tetragonal SrTiO3 (I4/mcm), S substituting for O (6-fold site), 1 in 24; SOGGA (remark: doubtful: it includes the strain energy of another functional's geometry); ΔE_sub: 4.27 eV
Ti₂Ni (No. 227), point defect Ge(Ni), site fraction 1/8; r²SCAN+rVV10; ΔE_sub: -0.64 eV
Sc₄Rh₂AuCu (No. 166), point defect Ni(Cu), site fraction 1/4; r²SCAN+rVV10; ΔE_sub: -0.31 eV
Ti2NiAu (P4mm), Pd substituting for Ni, 1 in 8; HSE06; ΔE_sub: -0.67 eV
wurtzite BP (P63mc), Li substituting for B, 1 in 24; r2SCAN; ΔE_sub: 3.77 eV
Mg4LaY (F-43m), Li substituting for Mg, 1 in 32; PET-MAD-S 1.6 (machine-learned potential); ΔE_sub: 0.30 eV
Rh3NiAl4 (P4/mmm), Cu substituting for Rh (14-fold site), 1 in 12; PBEsol; ΔE_sub: 1.73 eV
Ta₅Mo₃ (No. 12), point defect Nb(Ta) (site 3 of 3), site fraction 1/15; HSE06; ΔE_sub: 0.10 eV
Heusler TiCu₂Al, point defect Ni(Cu), site fraction 1/16; PBEsol; ΔE_sub: -0.75 eV
chalcopyrite ZnSnAs2 (I-42d), P substituting for As, 1 in 16; PBEsol; ΔE_sub: -0.05 eV
Mg₂TiIr₅B₂ (No. 127), point defect C(B), site fraction 1/8; r2SCAN (remark: doubtful); ΔE_sub: 2.32 eV
scheelite-type SrMoO₄, point defect Mg(Sr), site fraction 1/4; PBEsol; ΔE_sub: 2.42 eV
Zr₂Si (No. 140), point defect Ti(Si), site fraction 1/8; PET-MAD-S 1.6 (machine-learned potential); ΔE_sub: 3.38 eV
Ru2Al3 (I4/mmm), Co substituting for Ru, 1 in 10; MACE-MPA-0 (machine-learned potential); ΔE_sub: 0.61 eV
epsilon-FeSi (No. 198), point defect Zn(Fe), site fraction 1/16; PBEsol (remark: doubtful); ΔE_sub: 1.74 eV
AlB2-type ScB₂ (No. 191), point defect Cl(B), site fraction 1/16; HSE06; ΔE_sub: 3.47 eV
La₂Ir₃Ga (No. 166), point defect Pd(Ir), site fraction 1/12; PBEsol; ΔE_sub: -0.29 eV
tetragonal VIr, point defect Mo(Ir), site fraction 1/16; SG4; ΔE_sub: 1.36 eV
Ba8Bi5Te (I-4), Mn substituting for Bi (site 2 of 2), 1 in 10; r²SCAN+rVV10 (remark: doubtful: it includes the strain energy of another functional's geometry); ΔE_sub: 3.33 eV
Na3TeH (P63/mmc), Se substituting for Te, 1 in 6; r2SCAN; ΔE_sub: -0.13 eV
Nb₂Pd (No. 69), point defect Mo(Nb), site fraction 1/18; r2SCAN; ΔE_sub: 0.18 eV
Ta2WVS8 (P-6m2), Nb substituting for Ta, 1 in 6; rVV10; ΔE_sub: -0.05 eV
HfTaS₂Se₂ (No. 8), point defect Bi(Se) (next to 3 Ta), site fraction 1/12; optPBE-vdW (remark: doubtful: it includes the strain energy of another functional's geometry); ΔE_sub: 2.04 eV
SrCuGe (No. 129), point defect Li(Cu), site fraction 1/8; r²SCAN-L (remark: doubtful: it includes the strain energy of another functional's geometry); ΔE_sub: -0.43 eV
γ-CaSO₄ (No. 181), point defect Mg(Ca), site fraction 1/6; vdW-DF3-opt1 (remark: doubtful: it includes the strain energy of another functional's geometry); ΔE_sub: 2.29 eV
ScNiGa₄ (No. 11), point defect Cd(Ga) (2-fold site), site fraction 1/16; r2SCAN; ΔE_sub: 0.62 eV
MgC₂ (No. 136), point defect Ba(Mg), site fraction 1/8; r2SCAN; ΔE_sub: 1.01 eV
SrPdIn4 (P21/m), Au substituting for Pd, 1 in 4; rVV10 (remark: doubtful: it includes the strain energy of another functional's geometry); ΔE_sub: 0.36 eV
HfVS4 (P-3m1), Bi substituting for Hf, 1 in 6; PET-OMat-S (machine-learned potential) (remark: doubtful: it includes the strain energy of another functional's geometry); ΔE_sub: 5.46 eV
YIrO₄ (No. 14), point defect N(O) (site 1 of 4), site fraction 1/32; HSE06; ΔE_sub: 3.60 eV
Hf₂Zr₂SSe₇ (No. 156), point defect As(Se) (site 2 of 7), site fraction 1/28; r2SCAN (remark: doubtful: it includes the strain energy of another functional's geometry); ΔE_sub: 2.43 eV
HfZr₂Ti₅N₄ (No. 25), point defect Sn(Ti) (site 4 of 4), site fraction 1/15; PBEsol; ΔE_sub: 3.21 eV